DFT results

## fluorite-type PtAl2 in Fm-3m, Fe substituting for Pt, 1 in 16
r²SCAN results
lattice constant a: 5.898 Å
mean distance from the doped site to its 8 nearest neighbours: 2.506 Å
change in volume per atom: -0.343 %

## CoZrSi₂ in Immm, no. 71, Hf at the Zr position (14-fold site), 1 of 8 replaced
r²SCAN results
lattice constant a: 3.855 Å
lattice constant b: 8.099 Å
lattice constant c: 14.88 Å
mean distance from the doped site to its 14 nearest neighbours: 3.002 Å
change in volume per atom: -0.215 %